Simulation summary

When ordered In0.25Ga0.5Al0.25P0.75As0.25 in Cm, monoclinic is calculated with PBE, the energy of formation is -0.38 eV per atom.

We ran LDA on the (111) surface of AuCu3-type ScIn3 in Pm-3m (10.3 Å film) (remark: doubtful) and found that its density of states within about 0.2 eV of the Fermi level is 0.559 states/eV per atom.